Computed values

Calculations on a neutral Mg vacancy (site 3 of 4) in MgZnO2 in Cm (32-atom cell, from the pure elements) with LDA (remark: doubtful: it includes the strain energy of another functional's geometry) yield an E_form of 8.90 eV. Calculations on a neutral Si vacancy in GeSiCSn in R3m (28-atom cell, from the pure elements) with PBE yield an E_form of 2.38 eV. With PBEsol, we obtain for a neutral Sc interstitial in ScInO3 in R32 (40-atom cell, from the pure elements) an E_form of 1.15 eV. Calculations on a neutral Cu vacancy in L12 CuPt3 in Pm-3m (32-atom cell, Pt-rich) with SevenNet-0 (machine-learned potential) yield an E_form of 0.92 eV. Calculations on a neutral S-on-Se antisite (site 2 of 7) in W2Mo2SSe7 in P3m1 (36-atom cell, from the pure elements) with SevenNet-l3i5+D3(BJ) (machine-learned potential) yield an E_form of -0.46 eV. With PBE, we obtain for Va(Rh)⁰ (site 2 of 2) in rhodium platinum boride Rh5PtB6 in R32 (24-atom cell, from the pure elements) (remark: doubtful: it includes the strain energy of another functional's geometry) an E_form of 2.46 eV. Calculations on Va(Mo)⁰ in WC-type MoC (36-atom cell, C-rich) with SCAN (remark: doubtful: it includes the strain energy of another functional's geometry) yield an E_form of 5.75 eV. With PET-OMat-S (machine-learned potential), we obtain for Va(Ge)⁰ (6-fold site) in spinel Ge3N4 (28-atom cell, N-rich) an E_form of 6.91 eV. With r²SCAN, we obtain for Va(N)⁰ (next to 5 Ti and 1 Zr) in zirconium titanium nitride ZrTi5N6 in C2/m (36-atom cell, from the pure elements) (remark: doubtful: it includes the strain energy of another functional's geometry) an E_form of 3.07 eV. Calculations on Va(Ti)⁰ (site 2 of 3) in hafnium titanium nitride HfTi6N7 in P-1 (28-atom cell, from the pure elements) with PBE yield an E_form of 3.13 eV. Calculations on Bi(Ag)⁰ in BiAgSeTe in R3m (28-atom cell, from the pure elements) with PBE yield an E_form of 0.74 eV. With PET-MAD-S 1.6 (machine-learned potential), we obtain for Va(Si)⁰ in tetragonal WSi2 in I4/mmm (27-atom cell, Si-rich) an E_form of 1.77 eV. With r2SCAN+rVV10, we obtain for P(i)⁰ in molybdenum phosphide MoP in P3m1 (36-atom cell, P-rich) an E_form of 5.16 eV. With r²SCAN, we obtain for Va(Cl)⁰ in fluorite-type SrCl2 in Fm-3m (24-atom cell, Sr-rich) an E_form of 0.57 eV. With PBE, we obtain for C(i)⁰ in titanium nitride TiN in P6_3/mmc (36-atom cell, N-rich) (remark: doubtful: it includes the strain energy of another functional's geometry) an E_form of 5.85 eV. Calculations on H(i)⁰ in HfGe5N8 in I-4 (28-atom cell, from the pure elements) with WC (remark: doubtful: it includes the strain energy of another functional's geometry) yield an E_form of 0.73 eV. Calculations on Va(Pt)⁰ in intermetallic PtAgCu3 in R3m (35-atom cell, from the pure elements) with PBE yield an E_form of 1.55 eV. With rev-vdW-DF2, we obtain for Va(W)⁰ in NbWSe2Te2 in P3m1 (24-atom cell, from the pure elements) an E_form of 2.76 eV. Calculations on Ar(i)⁰ in wurtzite HgS (36-atom cell, S-rich) with WC (remark: doubtful: it includes the strain energy of another functional's geometry) yield an E_form of 2.22 eV. With MACE-MPA-0 (machine-learned potential), we obtain for Va(Hf)⁰ in hafnium titanium oxide HfTiO4 in P2_12_12 (24-atom cell, from the pure elements) an E_form of 16.09 eV. With PBE, we obtain for H(i)⁰ in In3Ga2Sb2As3 in Cm (30-atom cell, from the pure elements) an E_form of 0.82 eV. Calculations on Va(Sc)⁰ (site 2 of 2) in scandium gallium aluminum nitride Sc2GaAlN4 in I-4 (32-atom cell, from the pure elements) with PBEsol yield an E_form of 9.22 eV. Calculations on Va(Ga)⁰ in NaTl-type LiGa (32-atom cell, Li-rich) with PBEsol (remark: doubtful) yield an E_form of -0.05 eV. Calculations on Va(In)⁰ in antiperovskite Y3InC (35-atom cell, from the pure elements) with r²SCAN yield an E_form of 4.32 eV.